First-principles data

Compound & Space group & System & Method & Remark & Result \\
\hline
the reaction Al(EtCp)I* → AlI* + (EtCp)* on Al-terminated NiAl(100) & - & - & harmonic transition-state theory on optB88-vdW//rev-vdW-DF2 & the same calculation in rev-vdW-DF2 missed its lab check on barriers; an adsorbate's ring lies on the surface, and has nearly left its metal; the barrier may be far too high, as the path may not begin at the reactant's lowest pose & log10 of the rate constant of the forward reaction in s⁻¹ at 200 °C 7.9; log10 of the rate constant of the forward reaction in s⁻¹ at 300 °C 9.0; log10 of the rate constant of the forward reaction in s⁻¹ at 400 °C 9.8 \\
bare anatase TiO2(101) & - & F atom (bonded to Ti of the surface) of reacted SiF4 (split into F3Si (on O and Ti) and F (on Ti)), coverage 0.86 per nm² & r2SCAN+rVV10 & other products may be lower & adsorbate–surface F–Ti bond length 1.78 angstrom; height along the surface normal, measured from the adsorbate-free slab's topmost heavy atom 1.1 angstrom \\
amorphous InGaZnO_x (In/Ga/Zn molar ratio 2/1/1) & - & O atom (neighbours Ga at 1.84 Å (which has 4 O), Ga at 1.90 Å (4 O), In at 2.14 Å (5 O); 2.1 Å from the defect) at an O vacancy (charge +2; the missing O was bonded to 1 In, 2 Ga and 1 Zn; nearest metals In at 1.9 Å, Ga at 2.2 Å, Zn at 2.2 Å, Ga at 2.3 Å and Zn at 2.9 Å) & r2SCAN with half a core hole & such values missed their lab check; a learned potential made the glass & defect-induced shift of the same atom's O K-edge onset -0.43 eV; O K-edge XAS centroid shift vs. the same atom in the defect-free structure -0.10 eV \\
ordered Hf0.5Zr0.5O2 & Pc, no. 7 & Si_Hf-C_O complex, polar orthorhombic phase, Hf and Zr in alternate (001) planes, charge +2, at a 4-fold site of O, C1 symmetry, local vibrational mode: the 3rd highest of 3, shared by the defect's Si and C & DFT-r2SCAN & its lab check passed, but had no case like this; may lie within the host's longitudinal optical band & Δω_harm (¹²C→¹³C at defect C) -14.9 1/cm; Δω_harm (²⁸Si→³⁰Si at defect Si) -3.3 1/cm; harmonic wavenumber shift Δν for ¹⁸O-for-¹⁶O substitution at one oxygen atom 1.44 Å from the defect's carbon -13.0 1/cm \\
SiH3SiHSiH3 adsorbed on Si-terminated tetragonal MoSi2(112) precovered with 3.6 (Cp) per nm² & - & 1.65 nm² cell & rev-vdW-DF2 & the layer rearranges into a higher form than its reference, and a lower one may exist; the search may have missed a lower arrangement of the layer & net Bader charge of the adsorbate -0.05 e; work function shift upon adsorption 0.05 eV; highest harmonic vibrational frequency of the adsorbate 2171 1/cm \\
titanium silicide (TiSi2) & Cmcm, no. 63 & Ni_Ti center & PBEsol on r2SCAN geometries & not checked against measurements & defect formation energy of dissolved Ni, chemical potentials fixed by bulk Ni and bulk Ti 2.48 eV \\
Pca2_1 HfO2 (101) slab in vacuum (8 cation layers) & - & polar axis c, with 3 HCl taken up on each face per 36 Å² cell & one-shot HSE06 on r2SCAN+rVV10 orbitals and geometries & not checked against measurements; includes the effect of the field from its faces' net charge; the bare film is only metastable; it may have no barrier to the lower form; only metastable & adsorption energy per HCl relative to the bare film (negative if favorable) -1.293 eV \\
gas-phase ligand exchange between PtF6 and In(CH3)3 to form Pt(CH3)F5 and In(CH3)2F & - & - & transition-state theory with Eckart tunneling on PBE0-D3(BJ)//ωB97X-D3(BJ) & not checked against measurements; in ωB97M-V at 300 °C it's limited by collisions, so only an upper bound; one step's saddle wasn't found in DFT; overstated, as the saddle lies below the reactants; the pair may be trapped as a complex; strong spin-orbit coupling is left out & log10 of the high-pressure-limit rate constant (cm³ molecule⁻¹ s⁻¹) at 100 °C -9.7; log10 of the high-pressure-limit rate constant (cm³ molecule⁻¹ s⁻¹) at 200 °C -9.6; log10 of the high-pressure-limit rate constant (cm³ molecule⁻¹ s⁻¹) at 300 °C -9.6; log10 of the high-pressure-limit rate constant (cm³ molecule⁻¹ s⁻¹) at 400 °C -9.5 \\
amorphous HfO2 on amorphous Al2O3 & - & Al atom (bonded to 3 O at 1.78 to 1.89 Å and 1 Hf at 3.10 Å; 1.4 Å from the defect's centre; at the interface) at an O vacancy (charge 0; 0.1 Å into the amorphous Al2O3 from the interface) in a stack & HSE06 ΔSCF & atoms' shifts narrowly missed their lab check; one small model of the interface; a lower structure may be missing; the frozen core made Al's shifts 12% off in test molecules & core-level shift (CLS) of Al 2p from its mean binding energy inside the pristine (defect-free) amorphous Al2O3 -1.39 eV \\
CoCl2(10-14) slab with one more CoCl2 unit & - & reaction Co(CH3CN)* + 2 Cl* → CoCl2(CH3CN)(g) at the added Co atom (originally bonded to 4 Cl), 1.49 nm² cell & HSE06-D3(BJ)//r2SCAN+rVV10 & not checked against measurements & desorption energy of the etching product 2.03 eV \\
SiO2/Si(001) & - & Si atom (bonded to 1 H at 1.51 Å and 3 Si at 2.32 to 2.35 Å; bonded to the added H; 2.2 Å into the Si from the interface) at In on Si's site with added H (charge 0; 3.2 Å into the Si from the interface) in a stack & PBEsol ΔSCF on HSE06 geometries & atoms' shifts narrowly missed their lab check; one small model of the interface; the frozen core made Si's shifts 12% too large in test molecules & Si 2p binding energy shift with respect to the average in the interior of defect-free silicon 0.11 eV; Si 2p ΔBE (initial-state part, ref. mean BE inside the Si without the defect) -0.10 eV; ΔBE(Si 2p), final-state term, w.r.t. mean line inside defect-free Si 0.21 eV \\
Ge(100)-(2×1):H,OH with one of each on every dimer and all OH along the same edge of the row & - & Ta atom (in C8H24N4Ta; bonded to 4 N, and to O of the surface) of the adsorbed product of the step O-H* + Ta(NMe2)5 → O-Ta(NMe2)4* + HNMe2, coverage 0.78 per nm² & r2SCAN+rVV10 & the product may have lower forms & shortest Ta–N bond length 1.97 angstrom; distance from Ta to its farthest bonded N neighbor 2.05 angstrom; adsorbate–surface Ta–O bond length 1.96 angstrom; height along the surface normal, measured from the adsorbate-free slab's topmost heavy atom 1.9 angstrom \\